DFT results

According to r2SCAN, Au3GeIn (No. 11) has an optical reflectivity R at 450 nm of 66 %, an optical reflectivity R at 550 nm of 69 %, an optical reflectivity R at 633 nm of 72 % and an optical reflectivity R at 650 nm of 71 %. At the r2SCAN level, AlAu4Ga (No. 123) shows an optical reflectivity R at 450 nm of 60 %, an optical reflectivity R at 550 nm of 68 %, an optical reflectivity R at 633 nm of 69 % and an optical reflectivity R at 650 nm of 69 %. At the r2SCAN level, Au3LaSi (No. 107) shows an optical reflectivity R at 450 nm of 45 %, an optical reflectivity R at 550 nm of 58 %, an optical reflectivity R at 633 nm of 65 % and an optical reflectivity R at 650 nm of 69 %. At the r2SCAN+rVV10 level, SbTe3 (P4/mmm) shows an optical reflectivity R at 450 nm of 93 %, an optical reflectivity R at 550 nm of 94 %, an optical reflectivity R at 633 nm of 95 % and an optical reflectivity R at 650 nm of 95 %. According to r2SCAN, BaIr4B4 (P42/n) has an optical reflectivity R at 450 nm of 45 %, an optical reflectivity R at 550 nm of 47 %, an optical reflectivity R at 633 nm of 46 % and an optical reflectivity R at 650 nm of 46 %. According to r2SCAN, CGd2I (No. 194) has an optical reflectivity R at 450 nm of 32 %, an optical reflectivity R at 550 nm of 24 %, an optical reflectivity R at 633 nm of 24 % and an optical reflectivity R at 650 nm of 24 %. At the r2SCAN level, Au4Pd3Pt (No. 139) shows an optical reflectivity R at 450 nm of 52 %, an optical reflectivity R at 550 nm of 58 %, an optical reflectivity R at 633 nm of 63 % and an optical reflectivity R at 650 nm of 64 %. According to r2SCAN+rVV10, B2 SbU has an optical reflectivity R at 450 nm of 42 %, an optical reflectivity R at 550 nm of 51 %, an optical reflectivity R at 633 nm of 51 % and an optical reflectivity R at 650 nm of 51 %.